Computed values

| crystal | symmetry | case | theory | remark | calculated band gap E$_g$ [eV] |
|---|---|---|---|---|---|
| In$_2$Ga$_2$B$_4$AsP$_7$ | P1 | P1 ordering, 26% unlike pairs | hybrid DFT (HSE06) | doubtful: a label or description may not fit the structure that was computed | 0.98 |
| Ga$_4$NAs$_2$Bi | R3m | - | DFT (PBEsol) | - | 0.00 |
| ordered In$_{0.25}$Ga$_{0.5}$Al$_{0.25}$As | I$\bar{4}$ | - | hybrid DFT (HSE06) | - | 1.41 |
| Cd5Al2 | I4/mmm | at 2.5 GPa | r²SCAN+SOC | - | 0.00 |
| ZnSc$_2$CSn | P4/mmm | - | hybrid DFT (HSE06) | - | 0.00 |
| Mo4TaN4 | I4/m | - | hybrid DFT (HSE06) | - | 0.00 |
| PbHg$_2$Se$_2$Te | Immm | - | DFT-LDA | - | 0.00 |
| PdPt$_3$Si$_4$ | Cc | - | HISS | - | 0.00 |
| Lu$_2$O$_2$Cl$_5$ | Cmmm | - | hybrid DFT (HSE06) | - | 0.00 |
| W$_6$PtRh | P4/mmm | uniaxial strain ∥ [001]: -1% | DFT (r2SCAN) | - | 0.00 |
| Yb2CN2O2 | P-3m1 | - | DFT (PBEsol) | 4f levels left out | 3.93 |
| LiSr$_2$AgP$_2$ | Amm2 | - | GW (G0W0 from r²SCAN) | - | 1.30 |